DFT results

## the gas-phase dissociative electron attachment e⁻ + ZrCl3(acac) → ZrCl3⁻ + acac, acac: acetylacetonato
r²SCAN-D4//ωB97X-D3(BJ) results
remark: not checked against measurements; a ground state's spin is unsure
thermochemical threshold Eth(0 K): 3.82 eV

## electron-attachment-induced cleavage of vapor-phase CClBr into neutral CBr and the atomic chlorine anion
CCSD(T)//ωB97X-D3(BJ) results
remark: not checked against measurements
thermochemical threshold Eth(0 K): -0.19 eV

## gas-phase dissociative electron attachment e⁻ + SnMe3Ph → SnMe2Ph⁻ + CH3
PBE0-D3(BJ)//ωB97X-D3(BJ) results
remark: not checked against measurements
thermochemical threshold Eth(0 K): 1.13 eV

## gas-phase dissociative electron attachment e⁻ + BH2(NEtMe) → BH2 + NEtMe⁻
ωB97M-V//ωB97X-D3(BJ) results
remark: not checked against measurements
thermochemical threshold Eth(0 K): 5.08 eV

## gas-phase ion-pair formation e⁻ + AsMe2 → AsMe⁺ + CH3⁻ + e⁻
B2GP-PLYP-D3(BJ)//ωB97X-D3(BJ) results
remark: not checked against measurements
thermochemical threshold Eth(0 K): 11.07 eV

## gas-phase ion-pair formation e⁻ + GeF4(NHMe2) → GeF4⁻ + HNMe2⁺ + e⁻
B2GP-PLYP-D3(BJ)//ωB97X-D3(BJ) results
remark: not checked against measurements
thermochemical threshold Eth(0 K): 7.79 eV

## gas-phase dipolar dissociation e⁻ + GeH3(SiH3) → GeH3⁻ + SiH3⁺ + e⁻
B2GP-PLYP-D3(BJ)//ωB97X-D3(BJ) results
remark: not checked against measurements
thermochemical threshold Eth(0 K): 9.60 eV

## gas-phase dissociative ionization e⁻ + GeMe2(OMe) → GeMe(OMe) + CH3⁺ + 2 e⁻
ωB97M-V//ωB97X-D3(BJ) results
remark: not checked against measurements
thermochemical threshold Eth(0 K): 11.22 eV

## reaction SO2I2(g) + e⁻ → SOI2⁻(g) + O(g)
CCSD(T)//ωB97X-D3(BJ) results
remark: not checked against measurements
thermochemical threshold Eth(0 K): 1.20 eV

## the gas-phase dissociative ionization e⁻ + SnH(NMe2) → Sn(NMe2) + H⁺ + 2 e⁻
r²SCAN-D4//ωB97X-D3(BJ) results
remark: not checked against measurements
thermochemical threshold Eth(0 K): 16.25 eV

## gas-phase dipolar dissociation e⁻ + GeF4(OH2) → GeF4⁻ + H2O⁺ + e⁻
B2GP-PLYP-D3(BJ)//ωB97X-D3(BJ) results
remark: not checked against measurements
thermochemical threshold Eth(0 K): 11.37 eV

## the gas-phase dissociative electron attachment e⁻ + RuH2(CO) → RuH(CO)⁻ + H
ωB97M-V//ωB97X-D3(BJ) results
remark: not checked against measurements; a ground state's spin is unsure
thermochemical threshold Eth(0 K): 1.84 eV

## gas-phase dissociative ionization e⁻ + i-C4H10 → iBu + H⁺ + 2 e⁻, parent molecule: isobutane
CCSD(T)//ωB97X-D3(BJ) results
thermochemical threshold Eth(0 K): 17.92 eV

## gas-phase dissociative ionization e⁻ + SiMe3(OAc) → SiMe3⁺ + OAc + 2 e⁻
ωB97M-V//ωB97X-D3(BJ) results
remark: not checked against measurements
thermochemical threshold Eth(0 K): 11.46 eV

## electron-attachment-induced cleavage of vapor-phase RuBr2(CO) into neutral RuBr(CO) and the atomic bromine anion
PBE0-D3(BJ)//ωB97X-D3(BJ) results
remark: not checked against measurements; a ground state's spin is unsure
thermochemical threshold Eth(0 K): -0.29 eV

## gas-phase dissociative electron attachment e⁻ + AlH3(PMe3) → AlH2(PMe3) + H⁻
r²SCAN-D4//ωB97X-D3(BJ) results
remark: not checked against measurements
thermochemical threshold Eth(0 K): 2.72 eV

## gas-phase dissociative electron attachment e⁻ + NbO(OMe) → Nb(OMe) + O⁻
r²SCAN-D4//ωB97X-D3(BJ) results
remark: not checked against measurements
thermochemical threshold Eth(0 K): 6.04 eV

## reaction TaCl2Br(g) + e⁻ → TaCl2⁻(g) + Br(g)
B2GP-PLYP-D3(BJ)//ωB97X-D3(BJ) results
remark: not checked against measurements; a ground state's spin is unsure
thermochemical threshold Eth(0 K): 2.56 eV

## gas-phase ion-pair dissociation e⁻ + GaH2(NH3) → GaH(NH3)⁺ + H⁻ + e⁻
CCSD(T)//ωB97X-D3(BJ) results
remark: not checked against measurements
thermochemical threshold Eth(0 K): 8.30 eV

## electron-attachment-induced cleavage of vapor-phase RuCl(NH2) into neutral Ru(NH2) and the atomic chlorine anion
PBE0-D3(BJ)//ωB97X-D3(BJ) results
remark: not checked against measurements
thermochemical threshold Eth(0 K): 0.61 eV

## reaction AsO(OH)(g) + e⁻ → AsO⁺(g) + OH(g) + 2e⁻
B2GP-PLYP-D3(BJ)//ωB97X-D3(BJ) results
remark: not checked against measurements
thermochemical threshold Eth(0 K): 12.15 eV

## gas-phase ion-pair formation e⁻ + BEtCl → BCl⁻ + C2H5⁺ + e⁻
ωB97M-V//ωB97X-D3(BJ) results
remark: not checked against measurements
thermochemical threshold Eth(0 K): 10.66 eV

## gas-phase electron-impact dissociative ionization PO2(OH) + e⁻ → O⁺ + PO(OH) + 2e⁻
ωB97M-V//ωB97X-D3(BJ) results
remark: not checked against measurements
thermochemical threshold Eth(0 K): 18.64 eV

## dissociative electron capture by AlO(OH) in the gas phase giving AlO + OH⁻
ωB97M-V//ωB97X-D3(BJ) results
remark: not checked against measurements
thermochemical threshold Eth(0 K): 3.07 eV

## the gas-phase dissociative ionization e⁻ + GaH(PH3) → Ga(PH3)⁺ + H + 2 e⁻
CCSD(T)//ωB97X-D3(BJ) results
remark: not checked against measurements
thermochemical threshold Eth(0 K): 8.17 eV

## electron-attachment-induced cleavage of vapor-phase MoBr4 into neutral MoBr3 and the atomic bromine anion
CCSD(T)//ωB97X-D3(BJ) results
remark: not checked against measurements
thermochemical threshold Eth(0 K): -0.45 eV

## gas-phase ion-pair formation e⁻ + Et2O → CH3CH2OCH2⁺ + CH3⁻ + e⁻, parent molecule: diethyl ether
PBE0-D3(BJ)//ωB97X-D3(BJ) results
remark: not checked against measurements
thermochemical threshold Eth(0 K): 10.53 eV

## the gas-phase ion-pair formation e⁻ + PH2(NMe2) → PH(NMe2)⁺ + H⁻ + e⁻
PBE0-D3(BJ)//ωB97X-D3(BJ) results
remark: not checked against measurements
thermochemical threshold Eth(0 K): 9.21 eV

## the gas-phase dissociative electron attachment e⁻ + RhCp(CO)(SMe2) → Rh(CO)(SMe2) + Cp⁻
PBE0-D3(BJ)//ωB97X-D3(BJ) results
remark: not checked against measurements
thermochemical threshold Eth(0 K): 1.59 eV

## the gas-phase dissociative electron attachment e⁻ + Ir(Me-amd)(CO)2 → Ir(CO)2⁻ + Me-amd, Me-amd: N,N'-dimethylacetamidinato
r²SCAN-D4//ωB97X-D3(BJ) results
remark: not checked against measurements
thermochemical threshold Eth(0 K): 2.09 eV

## gas-phase electron-impact dissociative ionization CrS2 + e⁻ → S⁺ + CrS + 2e⁻
CCSD(T)//ωB97X-D3(BJ) results
remark: not checked against measurements; a large triples correction
thermochemical threshold Eth(0 K): 13.62 eV

## gas-phase ion-pair formation e⁻ + Si2H5(NiPr2) → SiH3SiH2N(CH(CH3)2)CHCH3⁺ + CH3⁻ + e⁻, parent molecule: (diisopropylamino)disilane
ωB97M-V//ωB97X-D3(BJ) results
remark: not checked against measurements
thermochemical threshold Eth(0 K): 8.40 eV